Simulation summary

amorphous Al2O3 with 7.2 OH per nm², diethyl disulfide adsorbed, 1.11 nm² cell
functional: transition-state theory on ωB97M-V//r2SCAN+rVV10
remark: not checked against measurements; one patch of a glass that a learned potential made; the slab has a lower form
Arrhenius activation energy of molecular desorption (250 °C): 1.03 eV
log10 of the rate constant of molecular desorption in s⁻¹ (150 °C): 5.0
log10 of the rate constant of molecular desorption in s⁻¹ (250 °C): 7.4
log10 of the rate constant of molecular desorption in s⁻¹ (350 °C): 9.0
log10 of the rate constant of molecular desorption in s⁻¹ (450 °C): 10.1